We ran HSE06-D3(BJ)//r2SCAN+rVV10 on a neutral S atom on Si's site in adsorbate-free P-terminated Si(001) surface with 2×1 periodicity (cell cross-section 2.36 nm² parallel to the surface) (remark: r2SCAN+rVV10 missed its lab check; includes a rearrangement of the surface; its electronic state is in doubt; may include the trapping of the dopant's carrier) and found that its second-layer (first subsurface layer) segregation energy, referenced to the ninth layer, negative if favourable is -0.81 eV and its ΔE(9→3) between dimer rows, negative when favorable is -0.21 eV.
We ran r2SCAN+rVV10 on a neutral Te atom on Si's site in bare Si(001)-(2×1) surface, biaxial strain +1.5% (cell cross-section 2.44 nm² parallel to the surface) (remark: this method missed its lab check; may include the trapping of the dopant's carrier) and found that its second-layer (first subsurface layer) segregation energy, referenced to the ninth layer, negative if favourable is -1.28 eV and its ΔE_seg (L9 → L6), <0 favourable is -0.39 eV.
When a neutral Sn atom on C's site in clean diamond(001)-2×1 (1.01 nm² cell) is calculated with RPBE//r2SCAN+rVV10 (remark: r2SCAN+rVV10 missed its lab check; includes a rearrangement of the surface; its electronic state is in doubt; other bonds change too), the second-layer (first subsurface layer) segregation energy, referenced to the ninth layer, negative if favourable is -10.30 eV.